DFT results

With r²SCAN+rVV10, we obtain for a freestanding HfO2 membrane with (010) faces and 6 cation layers, derived from the monoclinic P21/c polymorph (with 1 × (O added as a peroxide) on each face per 26 Å² cell) (remark: not checked against measurements) a change from the bulk in the spacing between cation layers 1 and 2 (counted from the surface, mean of both faces) of -8.8 %, a change from the bulk in the spacing between cation layers 2 and 3 (counted from the surface, mean of both faces) of 1.8 % and a change from the bulk in the spacing between cation layers 3 and 4 (counted from the surface, mean of both faces) of -0.8 %. With r²SCAN+rVV10, we obtain for a freestanding Hf0.5Zr0.5O2 membrane with (001) faces and 6 cation layers, derived from the monoclinic P21/c polymorph (Hf and Zr in alternate planes, with 2 NH3 taken up on each face per 27 Å² cell) (remark: not checked against measurements; sensitive to the arrangement of H) a change from the bulk in the spacing between cation layers 1 and 2 (counted from the face with the higher vacuum level) of 0.6 %, a change from the bulk in the spacing between cation layers 2 and 3 (counted from the face with the higher vacuum level) of 0.0 %, a change from the bulk in the spacing between cation layers 3 and 4 (counted from the face with the higher vacuum level) of 0.1 %, a change from the bulk in the spacing between cation layers 4 and 5 (counted from the face with the higher vacuum level) of 0.0 % and a change from the bulk in the spacing between cation layers 5 and 6 (counted from the face with the higher vacuum level) of 0.5 %. Calculations on a freestanding (111)-oriented ZrO2 thin film 5 cation layers thick, cut from the ferroelectric orthorhombic Pca2_1 phase (polar axis c, 1×2 cell, with 1 × (OH⁻ added on the positive face and H⁺ added on the negative face) per 92 Å² cell) with r²SCAN+rVV10 (remark: not checked against measurements) yield a change from the bulk in the spacing between cation layers 1 and 2 (counted from the polarization's positive face) of 0.4 %, a change from the bulk in the spacing between cation layers 2 and 3 (counted from the polarization's positive face) of 0.1 %, a change from the bulk in the spacing between cation layers 3 and 4 (counted from the polarization's positive face) of 0.2 % and a change from the bulk in the spacing between cation layers 4 and 5 (counted from the polarization's positive face) of -0.3 %.